an interstitial O2 molecule in amorphous In-Zn oxide (In:Zn = 1:2), charge -1, as a superoxide ion, with O bonded to Zn at 2.08 Å, Zn at 2.15 Å, Zn at 2.49 Å, and O bonded to In at 2.22 Å, In at 2.47 Å by DFT-r2SCAN (remark: a learned potential made the glass) => bond length d(O-O) 1.342 Å, highest local vibrational mode frequency of the defect (harmonic, frozen host) 1051 cm⁻¹, Bader charge averaged over those O atoms -0.47 e
interstitial molecular O2 in amorphous In-Ga-Zn-O with In:Ga:Zn of 1:2:1, charge 0, as a triplet O2 molecule, with O bonded to Zn at 2.37 Å, and O bonded to no metal by DFT-r2SCAN (remark: a learned potential made the glass) => bond length d(O-O) 1.211 Å, highest local vibrational mode frequency of the defect (harmonic, frozen host) 1529 cm⁻¹, Bader charge averaged over those O atoms -0.07 e
interstitial oxygen in amorphous indium gallium zinc oxide (In:Ga:Zn = 4:2:3), charge 0, as a peroxide ion, with O bonded to Zn at 1.91 Å, Zn at 2.05 Å, and O bonded to In at 2.13 Å, In at 2.28 Å, In at 2.52 Å by DFT-r2SCAN (remark: a learned potential made the glass) => bond length d(O-O) 1.452 Å, highest local vibrational mode frequency of the defect (harmonic, frozen host) 938 cm⁻¹, Bader charge averaged over those O atoms -0.70 e
interstitial O2 in amorphous Ga-Zn-O (Ga:Zn = 1:1), charge 0, as a triplet O2 molecule, with O bonded to Zn at 2.46 Å, and O bonded to no metal by DFT-r2SCAN (remark: a learned potential made the glass) => bond length d(O-O) 1.207 Å, highest local vibrational mode frequency of the defect (harmonic, frozen host) 1567 cm⁻¹, Bader charge averaged over those O atoms -0.04 e
self-trapped-hole peroxide state (q = +2) in low-density amorphous InGaZnO4 (ρ = 5.24 g/cm³), charge +2, as a peroxide ion, with O bonded to In at 2.13 Å, Zn at 2.16 Å, and O bonded to In at 2.09 Å, Zn at 2.10 Å by DFT-r2SCAN (remark: a learned potential made the glass; the holes would rather be in the valence band) => bond length d(O-O) 1.498 Å, highest local vibrational mode frequency of the defect (harmonic, frozen host) 844 cm⁻¹, Bader charge averaged over those O atoms -0.69 e
interstitial O2 in amorphous In-Ga-O (In:Ga = 2:1), charge -2, as a peroxide ion, with O bonded to In at 2.29 Å, and O bonded to Ga at 2.05 Å, Ga at 2.21 Å, In at 2.22 Å by DFT-r2SCAN (remark: a learned potential made the glass; in a larger cell the conduction band may take its electrons) => bond length d(O-O) 1.484 Å, highest local vibrational mode frequency of the defect (harmonic, frozen host) 838 cm⁻¹, Bader charge averaged over those O atoms -0.71 e
O_i in a-In-Zn-O (In:Zn = 1:3), charge 0, as a peroxide ion, with O bonded to Zn at 1.99 Å, In at 2.20 Å, In at 2.52 Å, and O bonded to Zn at 1.95 Å, In at 2.14 Å by DFT-r2SCAN (remark: a learned potential made the glass) => bond length d(O-O) 1.491 Å, highest local vibrational mode frequency of the defect (harmonic, frozen host) 873 cm⁻¹, Bader charge averaged over those O atoms -0.71 e
interstitial oxygen in amorphous indium gallium zinc oxide (In:Ga:Zn = 5:1:3), charge 0, as a peroxide ion, with O bonded to In at 2.17 Å, In at 2.21 Å, and O bonded to Zn at 2.00 Å, Zn at 2.07 Å, Zn at 2.19 Å by DFT-r2SCAN (remark: a learned potential made the glass) => bond length d(O-O) 1.473 Å, highest local vibrational mode frequency of the defect (harmonic, frozen host) 910 cm⁻¹, Bader charge averaged over those O atoms -0.70 e
peroxide O-O bond arising from self-trapping of holes (net charge +2) in amorphous In-Ga-Zn-O with [In]:[Ga]:[Zn] = 1:1:2, charge +2, as a peroxide ion, with O bonded to Ga at 2.00 Å, In at 2.22 Å, In at 2.53 Å, and O bonded to In at 2.13 Å, In at 2.24 Å by DFT-r2SCAN (remark: a learned potential made the glass; the holes would rather be in the valence band) => bond length d(O-O) 1.555 Å, highest local vibrational mode frequency of the defect (harmonic, frozen host) 808 cm⁻¹, Bader charge averaged over those O atoms -0.71 e
an interstitial O2 molecule in amorphous In-Ga-Zn oxide (In:Ga:Zn = 2:1:3), charge -2, as a peroxide ion, with O bonded to Ga at 1.97 Å, Zn at 2.10 Å, Zn at 2.35 Å, and O bonded to Zn at 2.09 Å, Zn at 2.17 Å, In at 2.55 Å by DFT-r2SCAN (remark: a learned potential made the glass) => bond length d(O-O) 1.483 Å, highest local vibrational mode frequency of the defect (harmonic, frozen host) 854 cm⁻¹, Bader charge averaged over those O atoms -0.71 e
interstitial oxygen in amorphous indium gallium zinc oxide (In:Ga:Zn = 2:1:2), charge 0, as a peroxide ion, with O bonded to Ga at 1.93 Å, In at 2.32 Å, In at 2.50 Å, and O bonded to Ga at 1.99 Å, Zn at 2.05 Å by DFT-r2SCAN (remark: a learned potential made the glass) => bond length d(O-O) 1.488 Å, highest local vibrational mode frequency of the defect (harmonic, frozen host) 860 cm⁻¹, Bader charge averaged over those O atoms -0.71 e
interstitial O in amorphous In-Zn oxide (In:Zn = 5:1), charge 0, as a peroxide ion, with O bonded to In at 2.13 Å, In at 2.21 Å, and O bonded to In at 2.14 Å, In at 2.33 Å, In at 2.63 Å by DFT-r2SCAN (remark: a learned potential made the glass) => bond length d(O-O) 1.484 Å, highest local vibrational mode frequency of the defect (harmonic, frozen host) 867 cm⁻¹, Bader charge averaged over those O atoms -0.70 e
an interstitial O2 molecule in amorphous Ga-Zn oxide (Ga:Zn = 1:5), charge -2, as a peroxide ion, with O bonded to Ga at 2.09 Å, Zn at 2.13 Å, Zn at 2.18 Å, and O bonded to Zn at 1.97 Å, Zn at 2.09 Å by DFT-r2SCAN (remark: a learned potential made the glass) => bond length d(O-O) 1.497 Å, highest local vibrational mode frequency of the defect (harmonic, frozen host) 804 cm⁻¹, Bader charge averaged over those O atoms -0.72 e
O_i in a-In-Zn-O (In:Zn = 2:1), charge 0, as a peroxide ion, with O bonded to In at 2.20 Å, In at 2.26 Å, and O bonded to In at 2.18 Å, In at 2.26 Å, In at 2.31 Å by DFT-r2SCAN (remark: a learned potential made the glass) => bond length d(O-O) 1.464 Å, highest local vibrational mode frequency of the defect (harmonic, frozen host) 928 cm⁻¹, Bader charge averaged over those O atoms -0.71 e
self-trapped holes (a peroxide at charge +2) in amorphous In-Ga-Zn oxide (In:Ga:Zn = 1:4:1), charge +2, as a peroxide ion, with O bonded to Ga at 1.98 Å, Ga at 2.08 Å, and O bonded to Ga at 1.89 Å, Zn at 1.95 Å by DFT-r2SCAN (remark: a learned potential made the glass; the holes would rather be in the valence band) => bond length d(O-O) 1.489 Å, highest local vibrational mode frequency of the defect (harmonic, frozen host) 850 cm⁻¹, Bader charge averaged over those O atoms -0.70 e
interstitial molecular O2 in amorphous In-Ga-Zn-O with In:Ga:Zn of 3:1:1, charge -1, as a superoxide ion, with O bonded to In at 2.39 Å, and O bonded to In at 2.24 Å, Ga at 2.30 Å by DFT-r2SCAN (remark: a learned potential made the glass) => bond length d(O-O) 1.321 Å, highest local vibrational mode frequency of the defect (harmonic, frozen host) 1177 cm⁻¹, Bader charge averaged over those O atoms -0.40 e
O_i in a-Ga-Zn-O (Ga:Zn = 5:1), charge 0, as a peroxide ion, with O bonded to Ga at 1.90 Å, and O bonded to Ga at 1.92 Å, Ga at 2.01 Å by DFT-r2SCAN (remark: a learned potential made the glass) => bond length d(O-O) 1.481 Å, highest local vibrational mode frequency of the defect (harmonic, frozen host) 887 cm⁻¹, Bader charge averaged over those O atoms -0.71 e
interstitial O2 in amorphous In-Zn-O (In:Zn = 1:1), charge -2, as a peroxide ion, with O bonded to Zn at 2.19 Å, Zn at 2.27 Å, Zn at 2.29 Å, and O bonded to In at 2.22 Å, In at 2.22 Å, In at 2.35 Å by DFT-r2SCAN (remark: a learned potential made the glass) => bond length d(O-O) 1.490 Å, highest local vibrational mode frequency of the defect (harmonic, frozen host) 828 cm⁻¹, Bader charge averaged over those O atoms -0.72 e
peroxide O-O bond arising from self-trapping of holes (net charge +2) in amorphous In-Ga-Zn-O with [In]:[Ga]:[Zn] = 3:2:1, charge +2, as a peroxide ion, with O bonded to Ga at 1.91 Å, In at 2.39 Å, and O bonded to In at 2.27 Å, In at 2.53 Å, In at 2.54 Å by DFT-r2SCAN (remark: a learned potential made the glass; the holes would rather be in the valence band) => bond length d(O-O) 1.504 Å, highest local vibrational mode frequency of the defect (harmonic, frozen host) 811 cm⁻¹, Bader charge averaged over those O atoms -0.71 e
interstitial molecular O2 in amorphous In-Ga-Zn-O with In:Ga:Zn of 2:1:1, charge -1, as a superoxide ion, with O bonded to Zn at 2.07 Å, and O bonded to Zn at 2.12 Å, Zn at 2.35 Å by DFT-r2SCAN (remark: a learned potential made the glass; in a larger cell the conduction band may take its electrons) => bond length d(O-O) 1.325 Å, highest local vibrational mode frequency of the defect (harmonic, frozen host) 1186 cm⁻¹, Bader charge averaged over those O atoms -0.39 e
amorphous indium gallium oxide (In:Ga = 1:1) with self-trapped holes forming a peroxide defect of charge +2, charge +2, as a peroxide ion, with O bonded to In at 2.23 Å, and O bonded to Ga at 1.88 Å, Ga at 1.98 Å by DFT-r2SCAN (remark: a learned potential made the glass) => bond length d(O-O) 1.501 Å, highest local vibrational mode frequency of the defect (harmonic, frozen host) 811 cm⁻¹, Bader charge averaged over those O atoms -0.69 e
an interstitial O2 molecule in amorphous In-Ga-Zn oxide (In:Ga:Zn = 1:3:6), charge -1, as a superoxide ion, with O bonded to Ga at 2.17 Å, Ga at 2.29 Å, and O bonded to Zn at 2.01 Å by DFT-r2SCAN (remark: a learned potential made the glass) => bond length d(O-O) 1.327 Å, highest local vibrational mode frequency of the defect (harmonic, frozen host) 1156 cm⁻¹, Bader charge averaged over those O atoms -0.42 e
amorphous indium zinc oxide (In:Zn = 1:5) with self-trapped holes forming a peroxide defect of charge +2, charge +2, as a peroxide ion, with O bonded to Zn at 1.99 Å, Zn at 2.11 Å, and O bonded to Zn at 2.00 Å, Zn at 2.07 Å, Zn at 2.13 Å by DFT-r2SCAN (remark: a learned potential made the glass; the holes would rather be in the valence band) => bond length d(O-O) 1.530 Å, highest local vibrational mode frequency of the defect (harmonic, frozen host) 788 cm⁻¹, Bader charge averaged over those O atoms -0.71 e
interstitial molecular O2 in amorphous In-Ga-Zn-O with In:Ga:Zn of 3:1:2, charge -1, as a superoxide ion, with O bonded to Zn at 2.12 Å, In at 2.21 Å, and O bonded to In at 2.26 Å, In at 2.45 Å by DFT-r2SCAN (remark: a learned potential made the glass) => bond length d(O-O) 1.322 Å, highest local vibrational mode frequency of the defect (harmonic, frozen host) 1158 cm⁻¹, Bader charge averaged over those O atoms -0.42 e